* wurtzite ZnO doped with Sn (2.08% of cation sites), charge-compensated by cation vacancies (2.08% of cation sites), unstressed, disorder represented by a single Zn46SnO48 quasirandom cell: r2SCAN+rVV10 density 5.726 g/cm3, ω_eff,⊥ of the polar phonons (⊥ c) 394 cm-1, effective frequency of polar phonons polarized along c 365 cm-1
* polar orthorhombic HfO2 (space group Pca2_1) with 6.25% of the cations replaced by Sr and 6.25% by Mo, unstressed, disorder represented by a single Hf28Sr2Mo2O64 quasirandom cell: r2SCAN+rVV10 density 9.845 g/cm3, effective polar vibrational mode frequency 283 cm-1
* amorphous Ni48Al12N40, melt-quenched, begun with parallel moments: DFT-PBEsol (remark: some light atoms bonded to each other; partly a metal with trapped N2 molecules; its elements have begun to separate, so it may depend on the cell's size; not fully relaxed; a learned potential made the glass) density 5.48 g/cm3
* ruthenium aluminide in #221, randomly placed Nb atoms on Al sites, concentration 6% on the aluminum sublattice, 2.8 per 100 sites overall: DFT-PBEsol density 8.19 g/cm3, volumetric strain with respect to the ideal crystal with an equal number of sites (error bar of at least 0.5 percentage points) 1.2 %
* polar orthorhombic ZrO2 (space group Pca2_1) with 3.12% of the cations replaced by Ge and 3.12% by Sn, unstressed, disorder represented by a single Zr30GeSnO64 quasirandom cell: r2SCAN+rVV10 density 6.053 g/cm3, effective polar vibrational mode frequency 299 cm-1
* solid C2F6Te2 (SMILES FC(F)(F)[Te][Te]C(F)(F)F), molecular crystal, space group P21/c, 4 formula units per primitive cell: rev-vdW-DF2 density 3.457 g/cm3, unique-axis lattice constant 11.268 Å, lowest non-acoustic phonon frequency at the Gamma point 23 cm-1
* HfO2 with the monoclinic P21/c structure and dual cation substitution by Al (3.12%) and P (3.12%), unstressed, disorder represented by a single Hf30AlPO64 quasirandom cell: r2SCAN+rVV10 density 9.758 g/cm3, effective polar vibrational mode frequency 341 cm-1
* tetragonal (P42/nmc) ZrO2:Y with Y at a cation-site fraction of 12.5% and compensating V_O at an O-site fraction of 3.12%, coherent with the (001) plane of the polar phase at 0% biaxial strain, in its own most stable orientation, one SQS supercell (Zr28Y4O62): r2SCAN+rVV10 (remark: the tetragonal cell is distorted, and is tetragonal only on average) density 5.878 g/cm3, effective polar vibrational mode frequency 227 cm-1
* ZrO2 with the monoclinic P21/c structure and dual cation substitution by Mg (6.25%) and Mo (6.25%), unstressed, disorder represented by a single Zr28Mg2Mo2O64 quasirandom cell: r2SCAN+rVV10 density 5.727 g/cm3, effective polar vibrational mode frequency 336 cm-1
* polar orthorhombic Hf0.5Zr0.5O2 (space group Pca2_1) with 3.12% of the cations replaced by Zn and 3.12% by W, unstressed, disorder represented by a single Hf15Zr15ZnWO64 quasirandom cell: r2SCAN+rVV10 density 8.268 g/cm3, effective polar vibrational mode frequency 302 cm-1
* Sc/V co-doped tetragonal HfO2 (P42/nmc) with 3.12% Sc and 3.12% V on the cation sites, unstressed, disorder represented by a single Hf30ScVO64 quasirandom cell: r2SCAN+rVV10 density 10.183 g/cm3
* aluminum in #225, randomly placed Pd atoms on Al sites, N_defects/N_sites = 2.9/100: DFT-PBEsol density 3.03 g/cm3, volumetric strain with respect to the ideal crystal with an equal number of sites (error bar of at least 0.5 percentage points) -1.0 %
* Ge/Ce co-doped tetragonal Hf0.5Zr0.5O2 (P42/nmc) with 6.25% Ge and 6.25% Ce on the cation sites, unstressed, disorder represented by a single Hf14Zr14Ge2Ce2O64 quasirandom cell: r2SCAN+rVV10 density 8.128 g/cm3, effective polar vibrational mode frequency 249 cm-1
* solid Lu(C10H10F7O2)3(bipy) (C10H10F7O2 has SMILES CC(C)(C)C(=O)C=C([O-])C(F)(F)C(F)(F)C(F)(F)F), hypothetical molecular crystal built by substitution into the Dy analogue's structure, P21/c, 4 f.u. per primitive cell: rev-vdW-DF2 density 1.773 g/cm3, unique-axis lattice constant 20.298 Å
* cobalt aluminide in #221, randomly placed Co atoms on Al sites, 6% of Al sites or 2.8 defects per 100 total sites, initial magnetic moments parallel: DFT-PBEsol density 6.51 g/cm3, volumetric strain with respect to the ideal crystal with an equal number of sites (error bar of at least 0.5 percentage points) -0.3 %
* Al3Ni in #62, randomly placed Al vacancies, concentration 8% on the aluminum sublattice, 6.2 per 100 sites overall: DFT-PBEsol (remark: the lattice partly rebuilt itself on relaxing; a cell changed shape, which a film might not allow; not fully relaxed) density 4.09 g/cm3, volumetric strain with respect to the ideal crystal with an equal number of sites (error bar of at least 0.5 percentage points) -6.2 %